| Compound | Symmetry | Functional | Remark | Average volume per atom [Å³ per atom] |
|---|---|---|---|---|
| RaWF₆ | R3̄m, rhombohedral | r2SCAN+SOC | doubtful: it relaxed to a cell whose proportions differ from the given one's by over 8% | 16 |